r²SCAN + a Boltzmann size-effect model gives Pd2In (space group Pnma) ((110) top surface, current along [1-10], single crystal with fully diffuse surfaces) (remark: not checked against measurements; its bulk resistivity comes from a calculation that missed its lab check) an electrical resistivity as a 5 nm thin film at 295 K of 35.3 micro-ohm cm, an electrical resistivity as a 10 nm thin film at 295 K of 27.3 micro-ohm cm and an electrical resistivity as a 20 nm thin film at 295 K of 22.8 micro-ohm cm.
r²SCAN + a Boltzmann size-effect model gives HfAu₃ (space group Pmmn, orthorhombic) ((010) top surface, current along [100], single crystal, fully diffuse surfaces, setting with a < b) (remark: not checked against measurements; its bulk resistivity comes from a calculation that missed its lab check) an electrical resistivity as a 5 nm thin film at 295 K of 50.6 micro-ohm cm, an electrical resistivity as a 10 nm thin film at 295 K of 35.3 micro-ohm cm and an electrical resistivity as a 20 nm thin film at 295 K of 27.9 micro-ohm cm.